Computed values

binary-encounter-Bethe (BEB) theory on G0W0 levels//ωB97X-D3(BJ) run on gaseous HfO(OH)2, name: dihydroxooxohafnium (remark: not checked against measurements) finished: peak total electron-impact ionization cross section = 10.7 Å², electron energy at the peak of the ionization cross section = 86 eV
binary-encounter-Bethe (BEB) theory on G0W0 levels//ωB97X-D3(BJ) run on gaseous Co(allyl)(CO), name: (allyl)(carbonyl)cobalt (remark: not checked against measurements) finished: peak total electron-impact ionization cross section = 15.5 Å², electron energy at the peak of the ionization cross section = 85 eV
binary-encounter-Bethe (BEB) theory on G0W0 levels//ωB97X-D3(BJ) run on gaseous In(NMe3), name: (trimethylamine)indium (remark: this method missed its lab check) finished: peak total electron-impact ionization cross section = 17.4 Å²
binary-encounter-Bethe (BEB) theory on G0W0 levels//ωB97X-D3(BJ) run on gaseous ZnEtBr, name: bromo(ethyl)zinc (remark: this method missed its lab check) finished: peak total electron-impact ionization cross section = 13.3 Å²